Relaxed structures from a DFT study of TiCp2(NH) adsorbed on N/Ti-terminated TiN(100)

They can include metastable forms and reference structures, such as a clean host or a free molecule. Learned potentials proposed many of the starting structures, and made any amorphous part.

A slab (C10H11N61Ti61), relaxed in rev-vdW-DF2 with the first 60 atoms held:
143
Lattice="12.3329 0 0 -5.8037 10.882 0 0 0 25" pbc="T T F"
N 0.01 0 6
Ti 7.627 0.363 6
N 2.912 0.726 6
Ti 10.529 1.088 6
N 5.814 1.451 6
Ti 1.098 1.814 6
N 8.716 2.176 6
Ti 4 2.539 6
N -0.715 2.902 6
Ti 6.902 3.265 6
N 2.186 3.627 6
Ti 9.804 3.99 6
N 5.088 4.353 6
Ti 0.373 4.715 6
N 7.99 5.078 6
Ti 3.275 5.441 6
N -1.441 5.804 6
Ti 6.177 6.167 6
N 1.461 6.529 6
Ti -3.255 6.892 6
N 4.363 7.255 6
Ti -0.353 7.617 6
N 7.265 7.98 6
Ti 2.549 8.343 6
N -2.166 8.706 6
Ti 5.451 9.068 6
N 0.736 9.431 6
Ti -3.98 9.794 6
N 3.637 10.156 6
Ti -1.078 10.519 6
Ti 0.01 0 8.115
N 7.627 0.363 8.115
Ti 2.912 0.726 8.115
N 10.529 1.088 8.115
Ti 5.814 1.451 8.115
N 1.098 1.814 8.115
Ti 8.716 2.176 8.115
N 4 2.539 8.115
Ti -0.715 2.902 8.115
N 6.902 3.265 8.115
Ti 2.186 3.627 8.115
N 9.804 3.99 8.115
Ti 5.088 4.353 8.115
N 0.373 4.715 8.115
Ti 7.99 5.078 8.115
N 3.275 5.441 8.115
Ti -1.441 5.804 8.115
N 6.177 6.167 8.115
Ti 1.461 6.529 8.115
N -3.255 6.892 8.115
Ti 4.363 7.255 8.115
N -0.353 7.617 8.115
Ti 7.265 7.98 8.115
N 2.549 8.343 8.115
Ti -2.166 8.706 8.115
N 5.451 9.068 8.115
Ti 0.736 9.431 8.115
N -3.98 9.794 8.115
Ti 3.637 10.156 8.115
N -1.078 10.519 8.115
N 0.016 0.002 10.242
Ti 7.625 0.365 10.227
Ti 10.534 1.083 10.219
Ti 1.113 1.825 10.23
N 8.714 2.178 10.246
N -0.714 2.9 10.244
Ti 6.876 3.264 10.222
Ti 9.804 3.991 10.219
Ti 0.386 4.705 10.23
N 7.988 5.075 10.247
Ti 3.282 5.408 10.222
N -1.441 5.802 10.243
Ti 6.154 6.131 10.238
N 1.464 6.527 10.242
Ti -3.259 6.897 10.213
N 4.361 7.251 10.248
Ti -0.361 7.617 10.213
N 7.257 7.971 10.248
Ti 2.553 8.343 10.217
N -2.17 8.708 10.239
Ti 5.456 9.07 10.215
N 0.735 9.43 10.237
Ti -3.978 9.799 10.22
N 3.64 10.155 10.243
Ti -1.08 10.531 10.224
N 2.918 0.739 10.268
N 5.808 1.456 10.263
N 2.19 3.623 10.254
N 5.089 4.352 10.261
Ti 4.008 2.572 10.392
Ti 8.736 2.179 12.232
Ti -0.726 2.897 12.241
Ti 7.998 5.076 12.236
Ti -1.447 5.802 12.234
Ti 1.453 6.551 12.224
Ti 4.356 7.263 12.238
Ti 7.265 7.98 12.236
Ti -2.161 8.689 12.228
Ti 0.735 9.411 12.225
Ti 3.637 10.151 12.236
Ti 6.525 10.88 12.234
Ti 2.881 0.678 12.276
Ti 5.865 1.418 12.296
N 6.939 3.257 12.341
Ti 2.156 3.647 12.344
N 0.342 4.729 12.343
N 3.252 5.475 12.329
N 7.635 0.353 12.39
N 10.53 1.082 12.392
N 1.081 1.802 12.358
N 9.803 3.989 12.389
N 6.195 6.197 12.376
N -3.256 6.889 12.383
N -0.357 7.614 12.388
N 2.548 8.342 12.388
N 5.45 9.068 12.384
N -3.981 9.788 12.403
N -1.075 10.493 12.352
N 3.998 2.526 12.533
Ti 5.1 4.391 12.476
H 1.546 4.347 14.147
H 6.253 0.515 14.45
N 5.053 4.335 14.466
Ti 4.043 2.78 14.556
H 0.361 1.986 14.844
H -2.124 10.576 14.843
C 1.922 3.638 14.926
C 5.504 0.994 15.087
H 5.666 4.841 15.11
C 4.175 0.521 15.348
C 0.89 2.73 15.44
C 5.786 2.028 16.025
H 6.714 2.591 16.078
C 2.344 4.415 16.102
H 3.028 5.26 16.063
C 3.648 1.289 16.409
H 2.642 1.218 16.81
C 4.644 2.214 16.831
C 0.761 2.919 16.8
C 1.66 3.956 17.212
H 0.109 2.351 17.464
H 4.521 2.962 17.609
H 1.776 4.324 18.231

A slab (C10H11N61Ti61), relaxed in rev-vdW-DF2 with the first 60 atoms held:
143
Lattice="12.3329 0 0 -5.8037 10.882 0 0 0 25" pbc="T T F"
N 0.01 0 6
Ti 7.627 0.363 6
N 2.912 0.726 6
Ti 10.529 1.088 6
N 5.814 1.451 6
Ti 1.098 1.814 6
N 8.716 2.176 6
Ti 4 2.539 6
N -0.715 2.902 6
Ti 6.902 3.265 6
N 2.186 3.627 6
Ti 9.804 3.99 6
N 5.088 4.353 6
Ti 0.373 4.715 6
N 7.99 5.078 6
Ti 3.275 5.441 6
N -1.441 5.804 6
Ti 6.177 6.167 6
N 1.461 6.529 6
Ti -3.255 6.892 6
N 4.363 7.255 6
Ti -0.353 7.617 6
N 7.265 7.98 6
Ti 2.549 8.343 6
N -2.166 8.706 6
Ti 5.451 9.068 6
N 0.736 9.431 6
Ti -3.98 9.794 6
N 3.637 10.156 6
Ti -1.078 10.519 6
Ti 0.01 0 8.115
N 7.627 0.363 8.115
Ti 2.912 0.726 8.115
N 10.529 1.088 8.115
Ti 5.814 1.451 8.115
N 1.098 1.814 8.115
Ti 8.716 2.176 8.115
N 4 2.539 8.115
Ti -0.715 2.902 8.115
N 6.902 3.265 8.115
Ti 2.186 3.627 8.115
N 9.804 3.99 8.115
Ti 5.088 4.353 8.115
N 0.373 4.715 8.115
Ti 7.99 5.078 8.115
N 3.275 5.441 8.115
Ti -1.441 5.804 8.115
N 6.177 6.167 8.115
Ti 1.461 6.529 8.115
N -3.255 6.892 8.115
Ti 4.363 7.255 8.115
N -0.353 7.617 8.115
Ti 7.265 7.98 8.115
N 2.549 8.343 8.115
Ti -2.166 8.706 8.115
N 5.451 9.068 8.115
Ti 0.736 9.431 8.115
N -3.98 9.794 8.115
Ti 3.637 10.156 8.115
N -1.078 10.519 8.115
Ti 7.614 0.346 10.225
N 2.913 0.721 10.24
Ti 10.528 1.085 10.211
N 5.811 1.451 10.243
Ti 1.097 1.819 10.215
N 8.714 2.168 10.236
Ti 3.998 2.542 10.214
N -0.719 2.905 10.243
Ti 6.909 3.271 10.22
N 2.187 3.628 10.243
Ti 9.794 4.002 10.227
N 5.089 4.359 10.242
Ti 0.377 4.72 10.228
Ti 3.267 5.444 10.224
Ti 6.208 6.177 10.232
N 1.46 6.531 10.248
Ti -0.354 7.625 10.214
Ti 2.532 8.348 10.226
Ti 5.483 9.048 10.235
N 0.734 9.428 10.244
Ti -3.978 9.768 10.216
N 3.644 10.148 10.247
Ti -1.068 10.503 10.222
N -5.79 10.88 10.245
N 7.996 5.085 10.26
N -1.449 5.809 10.267
N 4.365 7.254 10.251
N 7.269 7.983 10.264
N -2.17 8.697 10.271
Ti -3.28 6.899 10.392
Ti 0.012 0.012 12.234
Ti 2.907 0.745 12.222
Ti 5.812 1.442 12.226
Ti 8.728 2.148 12.222
Ti -0.716 2.889 12.231
Ti 2.18 3.632 12.239
Ti 5.059 4.345 12.227
Ti 4.365 7.247 12.237
Ti 3.641 10.149 12.233
Ti 7.958 5.02 12.315
Ti -1.383 5.778 12.274
Ti 1.462 6.546 12.265
N -0.349 7.61 12.29
Ti -2.117 8.743 12.317
Ti 0.736 9.418 12.308
N -3.962 9.834 12.328
N -1.082 10.545 12.341
N 7.63 0.362 12.39
N 10.531 1.084 12.386
N 1.1 1.816 12.389
N 3.997 2.541 12.389
N 6.885 3.238 12.358
N 9.81 3.959 12.374
N 0.374 4.71 12.4
N 3.275 5.441 12.398
N 6.149 6.146 12.358
N 2.564 8.343 12.365
N 5.435 9.082 12.386
N -3.236 6.878 12.506
Ti 7.263 8.028 12.47
H 7.618 3.955 14.324
Ti -3.5 6.817 14.537
N 7.464 8.057 14.487
C 0.567 9.06 14.826
H 1.296 9.874 14.791
C 8.033 4.703 15.007
H 1.869 7.237 15.049
C 0.868 7.675 15.047
C -0.823 9.223 14.983
H -1.356 10.171 15.014
H 6.709 8.296 15.136
H -2.134 4.126 15.153
C -0.315 7.004 15.342
C -1.402 7.951 15.277
C 9.367 4.713 15.535
H -0.391 5.946 15.581
H 6.194 5.802 15.657
C 7.249 5.59 15.807
H -2.285 7.929 15.94
C -2.944 5.61 16.623
C 8.089 6.157 16.79
H -2.071 5.872 17.215
H 7.801 6.902 17.527

A slab (C10H11N61Ti61), relaxed in rev-vdW-DF2 with the first 60 atoms held:
143
Lattice="12.3329 0 0 -5.8037 10.882 0 0 0 25" pbc="T T F"
N 0.01 0 6
Ti 7.627 0.363 6
N 2.912 0.726 6
Ti 10.529 1.088 6
N 5.814 1.451 6
Ti 1.098 1.814 6
N 8.716 2.176 6
Ti 4 2.539 6
N -0.715 2.902 6
Ti 6.902 3.265 6
N 2.186 3.627 6
Ti 9.804 3.99 6
N 5.088 4.353 6
Ti 0.373 4.715 6
N 7.99 5.078 6
Ti 3.275 5.441 6
N -1.441 5.804 6
Ti 6.177 6.167 6
N 1.461 6.529 6
Ti -3.255 6.892 6
N 4.363 7.255 6
Ti -0.353 7.617 6
N 7.265 7.98 6
Ti 2.549 8.343 6
N -2.166 8.706 6
Ti 5.451 9.068 6
N 0.736 9.431 6
Ti -3.98 9.794 6
N 3.637 10.156 6
Ti -1.078 10.519 6
Ti 0.01 0 8.115
N 7.627 0.363 8.115
Ti 2.912 0.726 8.115
N 10.529 1.088 8.115
Ti 5.814 1.451 8.115
N 1.098 1.814 8.115
Ti 8.716 2.176 8.115
N 4 2.539 8.115
Ti -0.715 2.902 8.115
N 6.902 3.265 8.115
Ti 2.186 3.627 8.115
N 9.804 3.99 8.115
Ti 5.088 4.353 8.115
N 0.373 4.715 8.115
Ti 7.99 5.078 8.115
N 3.275 5.441 8.115
Ti -1.441 5.804 8.115
N 6.177 6.167 8.115
Ti 1.461 6.529 8.115
N -3.255 6.892 8.115
Ti 4.363 7.255 8.115
N -0.353 7.617 8.115
Ti 7.265 7.98 8.115
N 2.549 8.343 8.115
Ti -2.166 8.706 8.115
N 5.451 9.068 8.115
Ti 0.736 9.431 8.115
N -3.98 9.794 8.115
Ti 3.637 10.156 8.115
N -1.078 10.519 8.115
Ti 7.618 0.381 10.229
N 2.913 0.726 10.242
Ti 10.529 1.09 10.224
Ti 1.095 1.809 10.218
Ti 4.027 2.548 10.222
N -0.719 2.905 10.246
N 2.191 3.623 10.245
Ti 9.783 3.994 10.234
Ti 0.375 4.715 10.211
Ti 3.308 5.421 10.232
N -1.44 5.803 10.234
Ti 6.187 6.139 10.223
N 1.47 6.523 10.243
Ti -3.269 6.877 10.217
N 4.366 7.252 10.248
Ti -0.353 7.62 10.211
N 7.261 7.973 10.241
Ti 2.546 8.342 10.212
N -2.168 8.706 10.239
Ti 5.46 9.065 10.223
N 0.737 9.432 10.234
Ti -3.987 9.786 10.222
N 3.637 10.157 10.243
Ti -1.068 10.532 10.222
N -5.794 10.879 10.243
N 5.82 1.466 10.257
N 8.705 2.187 10.28
N 5.09 4.353 10.261
N 7.986 5.07 10.274
Ti 6.88 3.289 10.42
Ti 2.883 0.715 12.226
Ti -0.702 2.908 12.238
Ti 2.182 3.619 12.231
Ti -1.415 5.805 12.218
Ti 1.468 6.524 12.231
Ti 4.363 7.265 12.237
Ti -2.158 8.703 12.221
Ti 0.749 9.407 12.221
Ti 3.64 10.143 12.231
Ti -5.8 10.879 12.24
Ti 5.783 1.401 12.302
Ti 8.765 2.159 12.287
N 3.967 2.51 12.331
N 6.171 6.192 12.316
N -3.219 6.916 12.302
Ti 7.259 7.99 12.256
N 7.636 0.34 12.366
N 10.529 1.087 12.406
N 1.097 1.809 12.391
N 9.83 4 12.39
N 0.379 4.714 12.385
Ti 8.015 5.147 12.366
N 3.245 5.456 12.37
N -0.347 7.616 12.383
N 2.55 8.34 12.388
N 5.448 9.068 12.392
N -3.979 9.791 12.393
N -1.087 10.501 12.366
Ti 5.067 4.386 12.467
N 6.91 3.265 12.597
H 5.518 0.398 14.281
N 5.041 4.329 14.464
H -2.919 5.648 14.499
H 8.016 7.959 14.463
Ti 6.58 3.348 14.642
H 8.15 0.631 14.934
C 8.41 5.795 14.894
C 5.956 1.119 14.98
C 7.715 7.027 14.96
H 4.257 4.579 15.072
C 7.324 1.151 15.413
C 5.19 1.879 15.914
H 4.115 2.031 15.869
C 7.84 4.926 15.887
C 6.705 6.925 15.939
H 5.974 7.695 16.181
H 8.434 4.152 16.37
C 6.79 5.659 16.526
C 7.385 1.947 16.567
C 6.071 2.4 16.88
H 8.286 2.177 17.131
H 6.151 5.292 17.327
H 5.8 3.046 17.71

A slab (C10H11N61Ti61), relaxed in rev-vdW-DF2 with the first 60 atoms held:
143
Lattice="12.3329 0 0 -5.8037 10.882 0 0 0 25" pbc="T T F"
N 0.01 0 6
Ti 7.627 0.363 6
N 2.912 0.726 6
Ti 10.529 1.088 6
N 5.814 1.451 6
Ti 1.098 1.814 6
N 8.716 2.176 6
Ti 4 2.539 6
N -0.715 2.902 6
Ti 6.902 3.265 6
N 2.186 3.627 6
Ti 9.804 3.99 6
N 5.088 4.353 6
Ti 0.373 4.715 6
N 7.99 5.078 6
Ti 3.275 5.441 6
N -1.441 5.804 6
Ti 6.177 6.167 6
N 1.461 6.529 6
Ti -3.255 6.892 6
N 4.363 7.255 6
Ti -0.353 7.617 6
N 7.265 7.98 6
Ti 2.549 8.343 6
N -2.166 8.706 6
Ti 5.451 9.068 6
N 0.736 9.431 6
Ti -3.98 9.794 6
N 3.637 10.156 6
Ti -1.078 10.519 6
Ti 0.01 0 8.115
N 7.627 0.363 8.115
Ti 2.912 0.726 8.115
N 10.529 1.088 8.115
Ti 5.814 1.451 8.115
N 1.098 1.814 8.115
Ti 8.716 2.176 8.115
N 4 2.539 8.115
Ti -0.715 2.902 8.115
N 6.902 3.265 8.115
Ti 2.186 3.627 8.115
N 9.804 3.99 8.115
Ti 5.088 4.353 8.115
N 0.373 4.715 8.115
Ti 7.99 5.078 8.115
N 3.275 5.441 8.115
Ti -1.441 5.804 8.115
N 6.177 6.167 8.115
Ti 1.461 6.529 8.115
N -3.255 6.892 8.115
Ti 4.363 7.255 8.115
N -0.353 7.617 8.115
Ti 7.265 7.98 8.115
N 2.549 8.343 8.115
Ti -2.166 8.706 8.115
N 5.451 9.068 8.115
Ti 0.736 9.431 8.115
N -3.98 9.794 8.115
Ti 3.637 10.156 8.115
N -1.078 10.519 8.115
N 0.017 -0.001 10.241
Ti 7.616 0.37 10.225
Ti 10.535 1.08 10.213
N 5.807 1.454 10.248
Ti 1.116 1.819 10.227
N 8.712 2.179 10.24
N -0.715 2.9 10.237
Ti 6.863 3.264 10.224
N 2.193 3.623 10.248
Ti 9.799 3.994 10.216
Ti 0.384 4.708 10.227
N 7.984 5.075 10.247
Ti 3.292 5.408 10.219
N -1.443 5.802 10.243
Ti 6.153 6.128 10.236
N 1.464 6.527 10.239
Ti -3.26 6.898 10.215
N 4.362 7.248 10.246
Ti -0.364 7.618 10.213
N 7.259 7.97 10.25
Ti 2.554 8.34 10.215
N -2.17 8.711 10.244
Ti 5.458 9.066 10.213
N 0.734 9.43 10.236
Ti -3.974 9.802 10.225
N 3.638 10.154 10.242
Ti -1.081 10.537 10.231
N 2.922 0.74 10.283
N 5.087 4.352 10.266
Ti 4.016 2.566 10.382
Ti 8.739 2.179 12.219
Ti -0.73 2.894 12.221
Ti 7.987 5.076 12.235
Ti -1.45 5.802 12.232
Ti 1.453 6.549 12.218
Ti 4.36 7.254 12.235
Ti 7.268 7.987 12.237
Ti -2.164 8.696 12.237
Ti 0.733 9.408 12.219
Ti 3.641 10.147 12.23
Ti 6.529 10.878 12.231
N 7.65 0.347 12.343
Ti 2.897 0.696 12.301
Ti 5.841 1.435 12.299
N 6.932 3.255 12.341
Ti 2.164 3.647 12.298
N 3.248 5.467 12.333
N 10.529 1.083 12.389
N 1.075 1.809 12.353
N 9.801 3.987 12.39
N 0.352 4.725 12.354
N 6.19 6.191 12.367
N -3.258 6.889 12.386
N -0.357 7.613 12.389
N 2.547 8.34 12.389
N 5.451 9.065 12.385
N -3.983 9.791 12.412
N -1.072 10.493 12.374
Ti 5.073 4.352 12.582
N 3.991 2.514 12.654
H 6.681 0.704 14.082
H 1.297 4.221 14.15
N 5.067 4.402 14.482
C 6.068 1.195 14.848
H 1.103 1.582 14.775
Ti 4.15 2.73 14.857
C 1.911 3.677 14.878
H 7.26 3.032 15.25
H 5.504 5.037 15.157
C 1.672 2.331 15.316
H -1.249 10.485 15.331
C 5.058 0.524 15.616
C 6.514 2.316 15.586
C 2.641 4.344 15.9
H 2.957 5.382 15.874
C 2.258 2.186 16.576
C 4.913 1.237 16.813
C 5.773 2.374 16.778
C 2.871 3.423 16.936
H 2.247 1.275 17.165
H 5.859 3.136 17.549
H 4.257 0.978 17.636
H 3.414 3.622 17.857

A slab (C10H11N61Ti61), relaxed in rev-vdW-DF2 with the first 60 atoms held:
143
Lattice="12.3329 0 0 -5.8037 10.882 0 0 0 25" pbc="T T F"
N 0.01 0 6
Ti 7.627 0.363 6
N 2.912 0.726 6
Ti 10.529 1.088 6
N 5.814 1.451 6
Ti 1.098 1.814 6
N 8.716 2.176 6
Ti 4 2.539 6
N -0.715 2.902 6
Ti 6.902 3.265 6
N 2.186 3.627 6
Ti 9.804 3.99 6
N 5.088 4.353 6
Ti 0.373 4.715 6
N 7.99 5.078 6
Ti 3.275 5.441 6
N -1.441 5.804 6
Ti 6.177 6.167 6
N 1.461 6.529 6
Ti -3.255 6.892 6
N 4.363 7.255 6
Ti -0.353 7.617 6
N 7.265 7.98 6
Ti 2.549 8.343 6
N -2.166 8.706 6
Ti 5.451 9.068 6
N 0.736 9.431 6
Ti -3.98 9.794 6
N 3.637 10.156 6
Ti -1.078 10.519 6
Ti 0.01 0 8.115
N 7.627 0.363 8.115
Ti 2.912 0.726 8.115
N 10.529 1.088 8.115
Ti 5.814 1.451 8.115
N 1.098 1.814 8.115
Ti 8.716 2.176 8.115
N 4 2.539 8.115
Ti -0.715 2.902 8.115
N 6.902 3.265 8.115
Ti 2.186 3.627 8.115
N 9.804 3.99 8.115
Ti 5.088 4.353 8.115
N 0.373 4.715 8.115
Ti 7.99 5.078 8.115
N 3.275 5.441 8.115
Ti -1.441 5.804 8.115
N 6.177 6.167 8.115
Ti 1.461 6.529 8.115
N -3.255 6.892 8.115
Ti 4.363 7.255 8.115
N -0.353 7.617 8.115
Ti 7.265 7.98 8.115
N 2.549 8.343 8.115
Ti -2.166 8.706 8.115
N 5.451 9.068 8.115
Ti 0.736 9.431 8.115
N -3.98 9.794 8.115
Ti 3.637 10.156 8.115
N -1.078 10.519 8.115
Ti 7.627 0.335 10.225
N 2.911 0.724 10.242
Ti 10.506 1.053 10.238
Ti 1.095 1.817 10.216
N 8.711 2.173 10.248
Ti 4 2.532 10.223
N -0.723 2.893 10.248
Ti 6.898 3.255 10.226
N 2.185 3.627 10.239
Ti 9.807 3.995 10.216
N 5.089 4.349 10.243
Ti 0.374 4.723 10.221
N 7.991 5.075 10.243
Ti 3.273 5.448 10.225
N -1.438 5.809 10.245
Ti 6.175 6.167 10.227
Ti -3.249 6.893 10.223
Ti -0.343 7.632 10.232
N 7.265 7.981 10.25
Ti 5.432 9.071 10.224
Ti -3.975 9.793 10.227
Ti -1.066 10.514 10.204
N -5.795 10.88 10.247
N 5.816 1.446 10.252
N 1.464 6.543 10.264
N 4.356 7.261 10.263
N -2.164 8.705 10.252
N 0.741 9.426 10.257
N 3.638 10.157 10.257
Ti 2.55 8.379 10.368
Ti 0.017 -0.001 12.237
Ti 2.912 0.721 12.245
Ti 8.71 2.189 12.236
Ti -0.715 2.901 12.235
Ti 2.19 3.611 12.226
Ti 5.091 4.328 12.231
Ti 7.985 5.075 12.239
Ti -1.461 5.802 12.235
Ti 7.29 7.982 12.237
N -1.105 10.527 12.245
N 7.625 0.39 12.298
Ti 5.79 1.44 12.289
Ti 1.426 6.487 12.272
Ti 4.419 7.222 12.276
Ti -2.162 8.722 12.278
N 5.481 9.061 12.344
N 10.547 1.118 12.381
N 1.096 1.812 12.39
N 3.99 2.542 12.38
N 6.901 3.26 12.399
N 9.801 3.991 12.386
N 0.371 4.71 12.405
N 3.277 5.418 12.354
N 6.178 6.16 12.411
N -3.252 6.887 12.399
N -0.363 7.602 12.359
Ti 0.682 9.461 12.391
N -3.987 9.793 12.388
N 2.543 8.336 12.481
Ti 3.636 10.197 12.461
Ti 2.484 8.623 14.501
N 3.556 10.118 14.496
H 4.488 6.207 14.631
H 1.853 5.534 14.718
C 5.988 0.363 14.831
C 0.371 9.787 14.757
H 6.818 1.066 14.919
C -0.978 9.243 14.945
C 4.636 0.645 15.016
H 4.202 1.637 15.142
H -1.205 8.181 15.053
C -1.887 10.289 15.076
H 4.192 10.616 15.125
C 3.712 6.72 15.199
H -2.961 10.187 15.23
C 2.329 6.345 15.268
H 1.09 9.471 15.578
C 3.93 7.743 16.165
C 1.716 7.143 16.26
H 4.877 8.24 16.355
H 0.664 7.116 16.536
C 2.702 8.008 16.816
H 2.536 8.749 17.594

A slab (C10H11N61Ti61), relaxed in rev-vdW-DF2 with the first 60 atoms held:
143
Lattice="12.3329 0 0 -5.8037 10.882 0 0 0 25" pbc="T T F"
N 0.01 0 6
Ti 7.627 0.363 6
N 2.912 0.726 6
Ti 10.529 1.088 6
N 5.814 1.451 6
Ti 1.098 1.814 6
N 8.716 2.176 6
Ti 4 2.539 6
N -0.715 2.902 6
Ti 6.902 3.265 6
N 2.186 3.627 6
Ti 9.804 3.99 6
N 5.088 4.353 6
Ti 0.373 4.715 6
N 7.99 5.078 6
Ti 3.275 5.441 6
N -1.441 5.804 6
Ti 6.177 6.167 6
N 1.461 6.529 6
Ti -3.255 6.892 6
N 4.363 7.255 6
Ti -0.353 7.617 6
N 7.265 7.98 6
Ti 2.549 8.343 6
N -2.166 8.706 6
Ti 5.451 9.068 6
N 0.736 9.431 6
Ti -3.98 9.794 6
N 3.637 10.156 6
Ti -1.078 10.519 6
Ti 0.01 0 8.115
N 7.627 0.363 8.115
Ti 2.912 0.726 8.115
N 10.529 1.088 8.115
Ti 5.814 1.451 8.115
N 1.098 1.814 8.115
Ti 8.716 2.176 8.115
N 4 2.539 8.115
Ti -0.715 2.902 8.115
N 6.902 3.265 8.115
Ti 2.186 3.627 8.115
N 9.804 3.99 8.115
Ti 5.088 4.353 8.115
N 0.373 4.715 8.115
Ti 7.99 5.078 8.115
N 3.275 5.441 8.115
Ti -1.441 5.804 8.115
N 6.177 6.167 8.115
Ti 1.461 6.529 8.115
N -3.255 6.892 8.115
Ti 4.363 7.255 8.115
N -0.353 7.617 8.115
Ti 7.265 7.98 8.115
N 2.549 8.343 8.115
Ti -2.166 8.706 8.115
N 5.451 9.068 8.115
Ti 0.736 9.431 8.115
N -3.98 9.794 8.115
Ti 3.637 10.156 8.115
N -1.078 10.519 8.115
Ti 7.623 0.372 10.222
N 2.915 0.726 10.246
Ti 10.531 1.089 10.225
Ti 1.099 1.81 10.22
Ti 4.019 2.552 10.22
N -0.717 2.906 10.246
N 2.187 3.627 10.247
Ti 9.788 4.001 10.232
Ti 0.367 4.722 10.222
Ti 3.305 5.422 10.234
N -1.443 5.801 10.25
Ti 6.192 6.143 10.226
N 1.466 6.524 10.248
Ti -3.263 6.88 10.208
N 4.367 7.254 10.247
Ti -0.365 7.615 10.225
Ti 2.543 8.341 10.214
N -2.169 8.705 10.244
Ti 5.464 9.065 10.225
N 0.732 9.429 10.239
Ti -3.98 9.785 10.225
N 3.639 10.154 10.24
Ti -1.073 10.525 10.228
N -5.791 10.879 10.246
N 5.819 1.464 10.26
N 8.711 2.186 10.264
N 5.087 4.356 10.258
N 7.987 5.07 10.258
N 7.263 7.974 10.252
Ti 6.886 3.294 10.364
Ti 2.894 0.717 12.235
Ti -0.697 2.909 12.235
Ti 2.184 3.622 12.235
Ti 1.46 6.521 12.237
N -3.235 6.912 12.245
Ti 4.362 7.268 12.234
Ti -2.162 8.706 12.248
Ti 0.742 9.412 12.227
Ti 3.639 10.14 12.227
Ti -5.799 10.875 12.241
Ti 5.783 1.4 12.273
Ti 8.77 2.153 12.271
N 3.978 2.522 12.339
Ti -1.451 5.82 12.278
N 6.167 6.191 12.297
Ti 7.293 7.984 12.29
N 7.638 0.342 12.353
N 10.533 1.082 12.407
N 1.101 1.811 12.393
N 9.822 3.981 12.359
N 0.372 4.713 12.4
Ti 8.024 5.128 12.393
N 3.246 5.457 12.383
N -0.345 7.62 12.382
N 2.548 8.342 12.388
N 5.453 9.064 12.401
N -3.979 9.803 12.379
N -1.077 10.515 12.415
N 6.911 3.263 12.478
Ti 5.067 4.395 12.461
Ti 6.829 3.54 14.499
N 5.179 4.354 14.495
H 6.189 0.466 14.624
H 8.833 1.108 14.716
C 8.147 5.56 14.756
C 7.63 6.936 14.831
C -2.738 5.711 14.937
H 6.568 7.17 14.921
H -2.04 4.879 15.047
C -3.639 7.818 15.009
H 4.381 4.482 15.123
C -2.424 7.062 15.065
H -3.72 8.898 15.13
C 6.633 1.283 15.193
H -1.426 7.473 15.216
C 8.031 1.6 15.266
H 7.662 4.941 15.577
C 5.961 2.083 16.159
H 4.891 2.078 16.347
C 8.197 2.589 16.259
H 9.138 3.059 16.537
C 6.92 2.892 16.813
H 6.719 3.622 17.593
